AlB4N5 (I-4m2), at 2.5 GPa
functional: PET-MAD-S 1.6 (machine-learned potential)
average lattice thermal conductivity at room temperature: 288.4 W/m-K
κph(300 K) perpendicular to the c axis: 356.5 W/m-K
lattice thermal conductivity (κxx + κyy + κzz)/3 at room temperature with one isotope per element: 341.7 W/m-K

Zr3SiSe (Cmcm)
functional: r2SCAN meta-GGA
lattice parameter a: 3.669 Å
b-axis lattice constant: 12.44 Å
lattice constant c: 9.112 Å
crystal density: 6.079 g/cm³
average nearest-neighbor distance: 2.633 Å
d_min(Zr–first shell): 2.522 Å

BaAg4As2 (R-3m)
functional: AM05
density of electronic states g(E) within roughly 0.2 eV on either side of the Fermi level: 0.119 states/eV per atom

GeSi7 (Cm), biaxial ε∥ = -0.8%, (001) plane
functional: HSE06 hybrid DFT
distance from silicon to the furthest atom in its first coordination sphere: 2.392 Å
relative change in the (001) interplanar spacing: 0.488 %

Cd2Y6Ga3Si (I4mm)
functional: HSE06 hybrid DFT
formation energy from the elements: -0.56 eV/atom

Cd8S6SeTe (R3m), -1% uniaxial deformation along [0001]
functional: r2SCAN meta-GGA
elastic strain energy: 0.549 meV/atom
axial stress under uniaxial loading (tensile positive): -0.646 GPa

copper aluminium ditelluride (CuAlTe2) (I-42d)
functional: r2SCAN meta-GGA
crystal density: 5.240 g/cm³
average nearest-neighbor distance: 2.597 Å
lattice parameter a: 6.042 Å
lattice constant c: 12.00 Å
average distance d_avg from Cu to the 4 nearest atoms: 2.582 Å
observed: density = 5.5 g/cm³ (chalcopyrite), a = 5.976, c = 11.8 Å (chalcopyrite, 298 K)

LaTaN2O (Fmm2)
functional: HSE06 hybrid DFT
formation energy from the elements: -2.05 eV/atom

KH2I (P2_1/m)
functional: r2SCAN+D3(BJ)
remark: doubtful
crystal density: 2.491 g/cm³
average nearest-neighbor distance: 1.989 Å
lattice constant c: 9.286 Å
β angle of the conventional unit cell: 96.34 °
⟨dNN⟩ (K site, 2-fold coordination): 3.054 Å

Ga3Al2AsN2P2 (Cm)
functional: PET-OMAD-S (machine-learned potential)
bulk modulus B: 104 GPa

La3Tl3SeS2Te3 (Cm)
functional: rVV10
remark: doubtful: it includes the strain energy of another functional's geometry
LaTlSeTe–LaTlSTe mixing energy (R3m endmembers as reference): 0.496 meV/atom

Ra2AuInO4 (P4/mmm), biaxial ε∥ = +0.75%, (110) plane
functional: r2SCAN meta-GGA
cell volume per atom: 19.3 Å^3/atom